First-principles data

Si, C–Zn complex (C_Si–Zn_Si), charge 0, spin 1, about C3v symmetry, nucleus: Si with 4 Si at 2.35 to 2.37 Å, 3.86 Å from the atom with the most spin, mean of 6 alike / PBEsol on HSE06 geometries (remark: the isotropic part lacks core polarization) / isotropic hyperfine interaction with the ²⁹Si nucleus: -6.03 MHz / anisotropic HF interaction constant b for ²⁹Si (defined by A∥ = a + 2b): -2.09 MHz
4H-SiC [P63mc], B–F complex (B_C–F_i), 4H polytype, charge +1, spin 1/2, on the quasi-cubic site of C, about Cs symmetry, nucleus: Si with 3 C at 1.84 to 1.87 Å and 1 B at 2.08 Å, 2.08 Å from the atom with the most spin / DD-PBE0 on HSE06 geometries (remark: the isotropic part lacks core polarization) / isotropic hyperfine interaction with the ²⁹Si nucleus: -30.0 MHz / anisotropic HF interaction constant b for ²⁹Si (defined by A∥ = a + 2b): -27.8 MHz